Computed values

r²SCAN predicts that the (10-11) surface of AlB2-type TaB2 (P6/mmm) (4.1 Å film) has an average nearest-neighbor distance ⟨dNN⟩ of 1.910 angstrom, a height difference between the highest and lowest nuclei in the film of 2.689 angstrom and a shortest interatomic contact of 1.699 angstrom. PBEsol gives N(i)^{0} in Ta3Ru (Pm-3n) (32-atom supercell, Ta-rich conditions) a defect formation enthalpy ΔHf of 0.00 eV. HSE06 gives K(Li) in a sheet of Li2PdI6 (1/8 substitution) a CBM depth below vacuum of 5.28 eV. r²SCAN gives a neutral Mg vacancy (next to 3 Se and 1 Te) in MgCd2SeTe2 (P3m1) (36-atom cell, from the pure elements) a defect formation enthalpy ΔHf of 4.72 eV. r²SCAN predicts that a Zn atom occupying a B lattice site in SrB2F8 (C2/m, no. 12) (sublattice concentration 1/8) has a unit-cell edge length a of 12.04 angstrom, a cell length b of 4.953 angstrom, a c of 4.697 angstrom, a ⟨d⟩ from the doped site to its 4 NNs of 1.841 angstrom and a lattice volume change on a per-atom basis of 4.348 %. N12 predicts that Cd(In) (site 2 of 2) in In3AlSb4 (I-42m) (1/12 substitution) (remark: doubtful: it includes the strain energy of another functional's geometry) has a substitution energy E_sub of 0.49 eV. r2SCAN+SOC predicts that Zn(Al) in ZrAuAl2 (P4/mmm) (1/16 substitution) has a substitution energy E_sub of 0.43 eV. r²SCAN gives Ca(Gd) in GdCu4In (F-43m) (1/4 substitution) a spectral reflectance at 589 nm of 74.77 %, a 589 nm refractive index of 2.910, an imaginary refractive index (589 nm) of 5.555, a 193 nm refractive index of 0.980 and an imaginary refractive index (193 nm) of 2.083. HSE06 predicts that InAl3As2Sb2 (P3m1) has a theoretical energy gap of 0.41 eV. PBEsol gives NaAg2TlSe2 (P-3m1) a bulk modulus B0 of 38 GPa. HSE06 predicts that the (100) surface of ZrPd2Al5 (I4/mmm) (10.2 Å film) has a theoretical energy gap of 0.00 eV. HSE06 predicts that InGa4NAs4 (Cm) has a theoretical HOMO-LUMO gap of 0.106 eV. MS0 gives Si substituting for As in chalcopyrite CdGeAs2 (I-42d) (1 in 16) a theoretical HOMO-LUMO gap of 0.000 eV. r2SCAN+D3(BJ)-ATM predicts that v(Pd)^{0} (site 1 of 4) in Pd9CuIn2 (P4/mmm) (calculated in a cell of 24 atoms) has a density of electronic states g(E) within roughly 0.4 eV on either side of the Fermi level of 0.719 states/eV per atom. r²SCAN gives B(i)^{0} in Pt2Cu3 (C2/m) (30-atom supercell, Pt-rich conditions) a defect formation enthalpy ΔHf of 0.64 eV. SevenNet-l3i5 (machine-learned potential) gives Ga(Sn) in Sr2Ni4SnAs3 (P-4m2) (1/4 substitution) a substitution energy E_sub of -0.42 eV. LDA predicts that the (110) surface of RuPdGa2 (P4/mmm) (4.3 Å film) (remark: doubtful) has a density of electronic states g(E) within roughly 0.2 eV on either side of the Fermi level of 0.876 states/eV per atom. PBEsol gives Pb(Si) in Co2ZrSi2 (I4/mmm) (1/10 substitution) a density of electronic states g(E) within roughly 0.4 eV on either side of the Fermi level of 0.633 states/eV per atom. BEEF-vdW gives a (010)-oriented LaCo2Ga5 surface (Immm) (d_slab = 13.7 Å) an E_vac − EF of 4.17 eV. r2SCAN+SOC predicts that Ti4Pt5Zn (P4/mmm) (remark: doubtful: it includes the strain energy of another functional's geometry) has an E_f of -0.90 eV/atom. r2SCAN+SOC predicts that Ag(Y)^{0} in YScAgCu (P4mm) (32-atom supercell, elemental reference states) (remark: doubtful: it includes the strain energy of another functional's geometry) has a defect formation enthalpy ΔHf of 0.71 eV. r2SCAN+D3(BJ) predicts that a (11-20)-oriented RbScTe2 surface (P63/mmc) (d_slab = 4.3 Å) has a CBM depth below vacuum of 2.92 eV. HSE06 gives a (11-20)-oriented KLuO2 surface (R-3m) (d_slab = 10.1 Å) a surface energy of 1.18 J/m². HSE06 predicts that a neutral As interstitial in In3GaAs3Sb (P1) (32-atom cell, from the pure elements) (remark: doubtful: it includes the strain energy of another functional's geometry) has a defect formation enthalpy ΔHf of 1.84 eV.